DFT results

vanadium gallium sulfide (V₂GaS₄) (Fd3̄m); PBEsol+SOC (remark: not the ground state); maximum spin magnetic moment on a single atom: 2.074 Bohr magnetons; largest magnitude of the atomic orbital moment μL: 0.046 Bohr magnetons
MoPd₈ intermetallic (I4/mmm), +1.5% biaxial (001) strain at constant perpendicular cell length; r²SCAN; half-trace of the in-plane stress tensor (compression negative): 5.759 GPa
iridium cobalt palladium silicide (Ir₂CoPdSi₂) (P3m1), -3% biaxial (0001) strain at constant perpendicular cell length; r²SCAN; ⟨dNN⟩: 2.378 angstrom; shortest Co–X distance (X in the first shell): 2.273 angstrom; maximum distance from Co to its first-shell neighbors: 2.837 angstrom
strontium copper oxide (SrCuO₂) (Cmmm); HSE06 (remark: doubtful: it includes the strain energy of another functional's geometry); E_f: -1.58 eV atom⁻¹
Pd₄CuNiIn₆ intermetallic (I4/mmm); AM05; N(E) within ~0.4 eV of EF: 0.316 states/eV per atom
aluminum gallium nitride (AlGaN₂) (P3m1); HSE06; electron effective mass m*: 0.26 m_e
SrHOCl (P6₃mc), +0.75% (112̄0) biaxial strain; r²SCAN; V/N: 18.7 Å³ per atom
Zr₈In₄Cd₃Ga intermetallic (I4/mmm), [001] axis strained uniaxially by -1.5%; PBEsol; N(E) within ~0.4 eV of EF: 0.724 states/eV per atom; total energy per atom referenced to zero strain: 1.290 meV atom⁻¹; uniaxial stress (+ tensile, − compressive): -1.254 GPa
Cs2CaCu2S4 (C2/m); r²SCAN; elastic-constant Debye temperature TD: 235.1 K
Cu₂HgGeSeTe₃ (Cm), -2.4% (001) biaxial strain; WC; N(E) within ~0.2 eV of EF: 0.065 states/eV per atom
vanadium platinum germanide (VPt₂Ge) (I4/mmm); PBEsol (remark: not the ground state); computed electronic band gap: 0.00 eV
magnesium zinc oxide (MgZnO₂) (P3m1), [112̄0] axis strained uniaxially by -3%; r²SCAN; average lateral strain: 1.024 %
delafossite AgAlO₂ (R3̄m), [112̄0] axis strained uniaxially by -1.5%; r²SCAN; electron effective mass m*: 0.52 m_e
niobium tungsten selenide (NbW₃Se₈) (Pmm2); r²SCAN; N(E) within ~0.4 eV of EF: 0.258 states/eV per atom
gold tin antimonide (Au₂SnSb) (P4/mmm), [110] axis strained uniaxially by +1.6%; r²SCAN; N(E) within ~0.2 eV of EF: 0.434 states/eV per atom; Fermi velocity averaged over the Fermi surface: 11.67 10⁵ m/s; total energy per atom referenced to zero strain: 2.847 meV atom⁻¹; uniaxial stress (+ tensile, − compressive): 2.365 GPa
MnAl2GeO6 (R3), on the lattice of MnAl2SnO6; HSE06; ⟨dNN⟩: 1.925 angstrom; mean distance between the germanium site and the 6 closest atoms: 1.934 angstrom
Ga₅Al₃Se₅S₃ (P3m1); HSE12; computed minimum direct band gap: 2.624 eV
HgGaSe2 (I4/mcm), at 2 GPa; PBEsol; V/N: 22.0 Å³ per atom
Ru2CoNiAl4 (P4mm); r²SCAN+rVV10; E_f: -0.65 eV atom⁻¹
Ge₅MoRh₄ (P4/mmm); LDA; N(E) within ~0.2 eV of EF: 0.648 states/eV per atom
CuIn3Bi3 (Fmm2); vdW-DF2 (remark: doubtful: it includes the strain energy of another functional's geometry); E_f: 0.32 eV atom⁻¹
SrAu₂SiS₄ (I222); r²SCAN; electron effective mass m*: 0.31 m_e
Nb₄V₄Ru₄Al₃Ga (P4̄3m); r²SCAN; V/N: 15.1 Å³ per atom
CaZnGa₃ intermetallic (I4̄m2); r²SCAN; N(E) within ~0.2 eV of EF: 0.193 states/eV per atom; modulus of rigidity (Hill average): 41.09 GPa; VRH-averaged elastic modulus E: 101.8 GPa; elastic stiffness constant C11: 109.7 GPa; elastic stiffness constant C12: 38.71 GPa; elastic stiffness constant C13: 34.76 GPa